First-principles data

amorphous GeSe, reaction Ge-Ge + H2 → Ge-H + H-Ge of one molecule with one Ge-Ge bond, at one 2.5 Å bond picked for a low product, with the attacked Ge bonded to 3 Se and 1 Ge, and the leaving Ge to 4 Ge at angles of 82°, 107° and 112° to the bond by r2SCAN+rVV10 (remark: this method missed its lab check on reaction energies; a learned potential made the glass) -> Gibbs free energy of reaction at 25 °C with each gas at 1 bar 0.65 eV, Gibbs free energy of reaction at 400 °C with each gas at 1 bar 1.13 eV, Gibbs free energy of reaction at 900 °C with each gas at 1 bar 1.75 eV
SiBCN glass (H atomic fraction 8%, model stoichiometry Si28B24N54C8H10), reaction Si-C + CH3OH → Si-OCH3 + H-C of one molecule with one Si-C bond, at one 1.77 Å bond picked for a low product, with the attacked Si bonded to 2 N and 1 C, and the leaving C to 1 B and 2 Si at angles of 110° and 117° to the bond by r2SCAN+rVV10 (remark: this method missed its lab check on reaction energies; the glass is a bond-switching model; other bonds change too; this glass's gap and easiest reactions may be those of defects; the molecule splits at another bond first; the attacked bond doesn't fully break) -> Gibbs free energy of reaction at 25 °C with each gas at 1 bar -2.43 eV, Gibbs free energy of reaction at 400 °C with each gas at 1 bar -1.69 eV, Gibbs free energy of reaction at 900 °C with each gas at 1 bar -0.75 eV
GeSe2 (amorphous), reaction Ge-Se + H2S → Ge-SH + H-Se of one molecule with one Ge-Se bond, for one 2.4 Å Ge–Se bond chosen for its low-energy transition state, attacked Ge coordinated by 4 Se, leaving Se by 2 Ge, Ge–Se–Ge angle 81° by r2SCAN+rVV10 (remark: this method missed its lab check on reaction energies; a learned potential made the glass) -> Gibbs free energy of reaction at 25 °C with each gas at 1 bar 0.56 eV, Gibbs free energy of reaction at 400 °C with each gas at 1 bar 1.13 eV, Gibbs free energy of reaction at 900 °C with each gas at 1 bar 1.84 eV
As2Se3 (amorphous), reaction As-As + HF → As-F + H-As of one molecule with one As-As bond, representative site, As–As bond 2.52 Å, attacked As bound to 2 Se and 1 As, leaving As bound to 2 Se and 1 As at 93° and 106° to the bond by r2SCAN+rVV10 (remark: this method missed its lab check on reaction energies; a learned potential made the glass) -> Gibbs free energy of reaction at 25 °C with each gas at 1 bar 0.94 eV, Gibbs free energy of reaction at 400 °C with each gas at 1 bar 1.46 eV, Gibbs free energy of reaction at 900 °C with each gas at 1 bar 2.12 eV